Calculated properties

At the PBEsol level, Ag2HgSiSe4 (Pmn21) (on the lattice of Ag2HgSiS4) (remark: without LO-TO splitting) shows a highest phonon wavenumber at q = 0 (without LO–TO splitting) of 468 cm-1.